{"formula": "hexagonal La2O3", "sg": "P-3m1", "case": "+3% uniaxial strain along [11-20]", "xc": "PBEsol", "wavenumber of the lowest-lying optical phonon at the Brillouin zone centre (negative if imaginary) [cm⁻¹]": 103.3, "average electronic part of the relative permittivity": 4.889, "orientationally averaged refractive index in the long-wavelength limit": 2.211, "measured": "unstrained La2O3 (P-3m1): electronic permittivity 4 (from refractive index squared), refractive index 1.89 (at 2000 nm)"}